{"compound": "Ta2Pd2GeSi", "space_group": "Pmc21", "method": "PBEsol", "elastic Debye temperature [K]": 338.8}
{"compound": "HfPt7", "space_group": "I4/mmm", "method": "LDA", "remark": "doubtful: it includes the strain energy of another functional's geometry", "formation energy [eV per atom]": -0.57}